DFT results

MgZr2Pt2 in P4/mbm by DFT (r2SCAN) -> DOS(E_F) 0.59 per eV per atom
PrMg in Pm-3m by DFT (r2SCAN) -> enthalpy of formation -0.1 eV/atom [experiment: formation enthalpy = -34.3 kJ/mol]
KIrZnH6 in P312, 193Ir Mössbauer spectrum by DFT (r2SCAN) -> Ir Mössbauer isomer shift with respect to iridium metal 0.17 mm/s
SrAs2O6 in P-31m by GW (G₀W₀@r²SCAN) -> calculated E_g (direct) 6.86 eV, QP weight at the VBM 0.79, spectral weight of the quasiparticle peak at the CBM 0.84, calculated band gap with SOC 6.56 eV, calculated smallest direct gap including spin–orbit coupling (SOC) 6.85 eV
Sr3Pt4Sn4 in I-43m by DFT (r2SCAN) -> reflectance at a wavelength of 450 nm 49 %, reflectance at a wavelength of 550 nm 55 %, reflectance at a wavelength of 633 nm 60 %, reflectance at a wavelength of 650 nm 62 %
Ca2Ni3AgSb4 in P-4m2 by DFT (r2SCAN) -> ρλ along the worst axis 29.8 ×10⁻¹⁶ Ω m²
Na3LiZnTeO6 in C2 by DFT (r2SCAN) -> hole effective mass m_h* at 5° from [100] 6.1 m₀, hole eff. mass (b direction) 6.3 m₀, m* of holes at 5° from the normal to (001) 18 m₀
Gd2GeO5 in C2/c by hybrid DFT (HSE06) -> calculated E_g (direct) 5.68 eV